Simulation summary

- bare (110) face of tungsten, reaction [I]* + HfCl4 → Cl* + [I]HfCl3 at a full inhibitor layer of iodoethane (bound by EtI → C2H4* + I* + ½ H2; 2.7 per nm²), 1.48 nm² cell: rev-vdW-DF2//r2SCAN+rVV10 (remark: not checked against measurements) reaction energy from the separated reactants to the separated products 0.87 eV
- 2×1-reconstructed Si(001) with rebonded SB steps, otherwise H-terminated, reaction Ge2H6(g) → GeH3* + GeH3* (dissociative adsorption) at the two atoms of the upper terrace's last dimer (bare Si and bare Si), 4.73 nm² cell: HSE06-D3(BJ)//r2SCAN+rVV10 (remark: not checked against measurements; other bonds change too; the product isn't quite the equation's) reaction energy relative to the separated reactants -1.39 eV
- elementary step CH2C* → CH2* + C* on RuAl(100) with Al termination: rev-vdW-DF2 (remark: not checked against measurements) reaction energy with each species adsorbed separately 0.53 eV
- OH-terminated a-WO3 (4.1 OH/nm²) as a model for tungsten native oxide, reaction RuCpEt(CO)2 → Ru(C5H5)(CO)2* + Et* (RuCpEt(CO)2 = dicarbonyl(cyclopentadienyl)(ethyl)ruthenium), 1.46 nm² cell: optB88-vdW//r2SCAN+rVV10 (remark: not checked against measurements; one patch of a glass that a learned potential made) energy change of reaction from isolated reactants to adsorbed products -0.13 eV
- the reaction CH2COH* → CH2CO* + H* on Ir(111): r2SCAN+rVV10//rev-vdW-DF2 (remark: not checked against measurements) reaction energy with each species adsorbed separately -0.19 eV
- conversion of the ring species cyclo[CCH(O)CHCHCH]* to cyclo[CCCH(O)CHCH]* with release of H* onto Ru(10-15): rev-vdW-DF2 (remark: not checked against measurements) reaction energy with each species adsorbed separately -0.15 eV
- BH3* dissociation to BH2* + H* at the (321) surface of molybdenum: r2SCAN+rVV10//rev-vdW-DF2 (remark: not checked against measurements) reaction energy with each species adsorbed separately -0.73 eV
- I atom transfer from adsorbed SiH2I to the Si-terminated C54-TiSi2(111) surface, leaving SiH2*: optB88-vdW//rev-vdW-DF2 (remark: not checked against measurements) reaction energy with each species adsorbed separately -0.15 eV
- a-SiO2 (4.1 OH/nm²), reaction [C11H19O2]* + Mo(CO)6 → [C11H19O2]Mo(CO)5* + CO at a full inhibitor layer of 2,2,6,6-tetramethyl-3,5-heptanedione (enol) (bound by Hthd + OH* → C11H19O2* + H2O; 1.4 per nm²), less one molecule per cell,, 1.45 nm² cell: optB88-vdW//r2SCAN+rVV10 (remark: not checked against measurements; one patch of a glass that a learned potential made; other bonds change too; the slab has a lower form) energy change of reaction from isolated reactants to adsorbed products 0.80 eV, reaction energy from the separated reactants to the separated products 1.14 eV
- Al2O3 (amorphous, F coverage 7.2 nm⁻²), etch step *AlF + HF(g) → *AlF-F + H (on 1 O) (HF splitting its H-F bond), at a site with one Al that starts bonded to F at 1.78, O at 1.80, O at 1.88, O at 1.88 and O at 1.88 Å, 1.11 nm² cell: rev-vdW-DF2//r2SCAN+rVV10 (remark: not checked against measurements; a surface atom is also pulled from its site; one patch of a glass that a learned potential made; one site of one small amorphous model; the surface is metastable, as it has a lower form) reaction energy from separated reactants to product -1.35 eV
- CHCNCH* → CHCNC* + H* on Al/Ir-terminated IrAl(110): optB88-vdW//rev-vdW-DF2 (remark: not checked against measurements) reaction energy with each species adsorbed separately 0.14 eV
- the reaction HBr* + O* → OH* + Br* on Si-terminated tetragonal MoSi2(112): RPBE//rev-vdW-DF2 (remark: not checked against measurements) reaction energy with each species adsorbed separately -1.95 eV